DFT results

r2SCAN predicts that SrNi2Ge2 (space group I4/mmm) has an energy width of the hyperbolic regime of 0.00 eV, a C* (CIE L*C*h) of 5, a L* value of 71, a redness (a*) of -4, a b* (yellowness/blueness) of -4 and a smallest principal plasma frequency ħω_p of 4.67 eV.

r2SCAN predicts that Sr2LiGe6 (space group #8) has a net spin moment of 0.00 μ_B/atom.

HSE06 predicts that Cs2PdSe2 (space group Immm) has a computed band gap of 1.89 eV.

r2SCAN gives IrRhO4 (space group #13) a volume per atom of 10.4 Å³/atom.

isotropic Eliashberg theory in r2SCAN predicts that InZrH (space group #187) has a Tc (isotropic Migdal–Eliashberg) of 0.0 K.

r2SCAN+rVV10 predicts that Li3GeS3 (space group #148) has a net spin moment of 0.00 μ_B/atom.

vdW-DF-cx predicts that AcTe3S (space group #129) has a ρ of 7.04 g/cm^3 and a D(EF) of 0.32 per eV per atom.

r2SCAN+rVV10 predicts that ScHgCsSe3 (space group #62) (remark: without LO-TO splitting) has a highest optical phonon frequency at Γ of 269 cm-1.